rev-vdW-DF2 run on clean Si(001)-(2×1) surface, band of the bend of GeH bonded to three Si (2 modes per cell) at the reacting site after the step GeH4(g) → GeH3* + H* (at neighbouring atoms of two dimers in one row (bare Ge and bare Ge)), 2.4 nm² cell (remark: not checked against measurements; the product may have lower forms) finished: infrared intensity (per cell, field normal to the surface) = 0.1 km/mol